PBEsol predicts that ordered ScMg0.75Zn0.25 (space group P4/mmm) has a mass per unit volume of 3.09 g/cm³, a signed distance to the hull of all other phases (positive above) of 15 meV/atom and a total density of states (TDOS) at EF of 1.34 per eV per atom. r²SCAN+DMFT at 600 K with no U on the anions, paramagnetic, from the conductivity under 0.5 eV gives BiRu2O6 (space group P-31m) (remark: as a metal, which may be false) a plasma energy ħω_p from σ1(ω) below 0.5 eV in dynamical mean-field theory of 3.06 eV.